First-principles data

Within r2SCAN+U, FeGaO3(10-12) surface in #194 is found to have a surface energy per unit area of 1.19 J/m^2. The (221) surface of Mg2Pd2H in Cmce was studied in r2SCAN, where its surface energy per unit area equals 1.06 J/m^2. As3La2LiRh4(111) surface in #115 was studied in r2SCAN, where its surface energy per unit area equals 1.14 J/m^2. Within r2SCAN, the (10-10) surface of Hf6MnBi2 in P-62m is found to have a surface energy per unit area of 1.22 J/m^2. Within r2SCAN, the (100) surface of monoclinic CuF2 in P21/c is found to have a surface energy per unit area of 0.28 J/m^2. Within r2SCAN, Cr6Ge5SiTi3Zr3(11-23) surface in #189 is found to have a surface energy per unit area of 2.01 J/m^2. Within r2SCAN, the (100) surface of Y12MnCo4Pb in Immm is found to have a surface energy per unit area of 1.11 J/m^2. Within r2SCAN, the (10-10) surface of Hf4FeC3 in P63/mmc is found to have a surface energy per unit area of 1.89 J/m^2. Within r2SCAN+rVV10, AgAsBa(10-13) surface in #194 is found to have a surface energy per unit area of 0.87 J/m^2. The (20-21) surface of Nb4Mn6CoSi in P-3m1 (no spin) was studied in PBEsol, where its surface energy per unit area equals 3.25 J/m^2. B2P2Zr(11-23) surface in #187 was studied in r2SCAN, where its surface energy per unit area equals 0.90 J/m^2. Mn11N14W3(101) surface in #5 was studied in r2SCAN, where its surface energy per unit area equals 1.92 J/m^2. Within r2SCAN, BiO4Pa(112) surface in #141 is found to have a surface energy per unit area of 0.64 J/m^2. B6Sb(10-11) surface in #166 was studied in r2SCAN, where its surface energy per unit area equals 1.56 J/m^2. Within r2SCAN, the (01-18) surface of Mn4CuZnGa2 in R-3m is found to have a surface energy per unit area of 1.29 J/m^2. I3NaSr(10-17) surface in #148 was studied in r2SCAN (remark: perhaps lowered by a distortion), where its surface energy per unit area equals 0.14 J/m^2.